Computed values

When the 197Au Mössbauer spectrum of AgAu2Zn [Immm] is calculated with r2SCAN, the QS(Au) is -0.79 mm/s, the Vzz at the Au nucleus is -7.03 ×10²¹ V/m² and the Au-site field-gradient asymmetry parameter is 0.59.

When iridium-193 Mössbauer spectra of NiIrSi [No. 62] is calculated with r2SCAN, the QS(Ir) is 1.52 mm/s, the Vzz at the Ir nucleus is 9.82 ×10²¹ V/m² and the Ir-site field-gradient asymmetry parameter is 0.15.

When iridium-193 Mössbauer spectra of Zr4IrAg [No. 123] is calculated with r2SCAN, the QS(Ir) is -2.00 mm/s, the Vzz at the Ir nucleus is -13.0 ×10²¹ V/m² and the Ir-site field-gradient asymmetry parameter is 0.00.

We ran r2SCAN on gold-197 Mössbauer spectra of Ir2AuSi4 [No. 166] and found that its QS(Au) is -3.38 mm/s, its Vzz at the Au nucleus is -31.9 ×10²¹ V/m² and its Au-site field-gradient asymmetry parameter is 0.00.